Computed values

Al2YBO6 (space group R32, #155) by PBEsol -> directional harmonic mean hole mass ⟨1/mh*⟩⁻¹ 1.634 m0
TaScSb2Cl2 (space group P2/m, #10) by PBE+D3(BJ) -> minimum distance from Cl to its nearest neighbors 2.517 Å, first-shell Cl bond distance (max.) 2.566 Å